DFT results

When the (010) surface of InAlN2 (Pmn21) (17.7 Å film) is calculated with SevenNet-0 (machine-learned potential), the surface energy γ is 2.70 J m-2.
We ran DFT-PBEsol on MnZnSe2(11-20) (P3m1) (6.1 Å film) and found that its largest atomic spin magnetic moment is 4.190 Bohr magnetons.
When lithium sodium carbonate (C2/m) is calculated with DFT-r2SCAN (remark: doubtful), the m_e* is 0.69 m_e.
We ran DFT-PBEsol on V2Fe2BiSb (P-4m2) and found that its V/N is 16.2 Å³ per atom.
When TiSnSe4 (C2/m) is calculated with rev-vdW-DF2, the lowest optical-branch frequency at the BZ center (negative for an imaginary mode) is 40.04 cm^-1.
Experimentally, ZnO (wurtzite, P63mc) has an electron affinity of 4.57 eV (298 K). We ran DFT-PBE on rock-salt zinc oxide(110) (9.1 Å film) and found that its EA is 5.10 eV.
We ran PBEsol+D3 on In3AsSb2(100) (Imm2) (9.2 Å film) and found that its EA is 3.83 eV.
We ran DFT-PBEsol on Zr4CAs4(100) (I4/mmm) (9.3 Å film) and found that its surface energy γ is 0.67 J m-2.
When a neutral vacant titanium site in titanium nitride (32-atom cell, Ti-rich) is calculated with DFT-PBE (remark: doubtful: it includes the strain energy of another functional's geometry), the formation enthalpy is 3.16 eV.
When a silver substitutional on copper in HgBa2CuO4 (P4/mmm) (1 in 4) is calculated with MACE-MPA-0 (machine-learned potential), the substitution energy is 1.28 eV.
We ran MACE-MPA-0 (machine-learned potential) on InAlO3 (C2/m) and found that its maximum zone-centre vibrational frequency of the computational cell is 741.1 cm^-1.
When a sheet of CdI2-type MgI2 (P-3m1) (4 layers) is calculated with r2SCAN+D3(BJ) (remark: doubtful: the result may have an error that comes from the set-up or the analysis), the m_e* is 0.40 m_e.